DFT results

At the r2SCAN level, a (111)-oriented cubic Sr$_{2}$Ca$_{6}$Ir surface [Fm$\bar{3}$m, no. 225] (thickness t = 13.0 Å) shows a ⟨d$_{NN}$⟩ of 3.032 Å, a distance between the top and bottom atomic planes of the slab of 9.832 Å and a minimum distance between any two atoms of 2.730 Å.

According to r2SCAN, the (100) surface of AgCu2Al [Pmmn] (12.9 Å film) has a ⟨d$_{NN}$⟩ of 2.595 Å, a distance between the top and bottom atomic planes of the slab of 10.98 Å and a minimum distance between any two atoms of 2.552 Å.

At the r2SCAN level, a (010)-oriented orthorhombic ZrNb$_{2}$C$_{3}$ surface [Immm, no. 71] (thickness t = 9.0 Å) shows a ⟨d$_{NN}$⟩ of 2.179 Å, a distance between the top and bottom atomic planes of the slab of 6.840 Å and a minimum distance between any two atoms of 2.059 Å.

At the r2SCAN+D3(BJ) level, a sheet of Pd5SnSe2 [I4/mmm] (1 layer) shows a ⟨d$_{NN}$⟩ of 2.572 Å, a separation of the outermost nuclei along the surface normal of 6.975 Å and an a of 3.980 Å.

According to PBEsol, a (110)-cut slab of La$_{2}$Sc (approx. thickness 10 Å, Ag instead of the outermost La) has a ⟨d$_{NN}$⟩ of 2.905 Å, a separation of the outermost nuclei along the surface normal of 6.763 Å and a substituent–host NN distance in the slab of 2.712 Å.

At the r2SCAN level, a (010)-oriented monoclinic SrCa$_{3}$Zn surface [Cm, no. 8] (thickness t = 8.2 Å) shows a ⟨d$_{NN}$⟩ of 3.193 Å, a distance between the top and bottom atomic planes of the slab of 6.740 Å and a minimum distance between any two atoms of 3.002 Å.

According to PBEsol, a (100)-cut slab of Fe$_{2}$Pt$_{2}$Ni$_{5}$ (slab thickness of about 12 Å, indexed in the ordered cell, Ni atoms nearest the surface replaced with Mn) has a ⟨d$_{NN}$⟩ of 2.475 Å, a separation of the outermost nuclei along the surface normal of 10.52 Å and a substituent–host NN distance in the slab of 2.482 Å.

At the r2SCAN level, a (010)-oriented brookite TiO$_{2}$ surface [Pbca, no. 61] (thickness t = 9.2 Å) shows a ⟨d$_{NN}$⟩ of 1.855 Å, a distance between the top and bottom atomic planes of the slab of 8.819 Å and a minimum distance between any two atoms of 1.791 Å.

According to r2SCAN, a (001)-oriented orthorhombic ScNiAl$_{2}$ surface [Cmcm, no. 63] (thickness t = 10.0 Å) has a ⟨d$_{NN}$⟩ of 2.462 Å, a distance between the top and bottom atomic planes of the slab of 9.127 Å and a minimum distance between any two atoms of 2.382 Å.

At the HSE06 level, a (110)-oriented orthorhombic CaSnO$_{3}$ surface [Cmcm, no. 63] (thickness t = 6.0 Å) shows a ⟨d$_{NN}$⟩ of 2.039 Å, a distance between the top and bottom atomic planes of the slab of 5.039 Å and a minimum distance between any two atoms of 1.939 Å.

At the r2SCAN level, a (100)-oriented monoclinic Ca$_{2}$AlF$_{8}$ surface [C2/m, no. 12] (thickness t = 4.4 Å) shows a ⟨d$_{NN}$⟩ of 1.963 Å, a distance between the top and bottom atomic planes of the slab of 2.474 Å and a minimum distance between any two atoms of 1.792 Å.

At the r2SCAN level, the (110) surface of Ta3V2C5 [I4/mmm] (4.3 Å film) shows a ⟨d$_{NN}$⟩ of 2.073 Å, a distance between the top and bottom atomic planes of the slab of 2.212 Å and a minimum distance between any two atoms of 2.022 Å.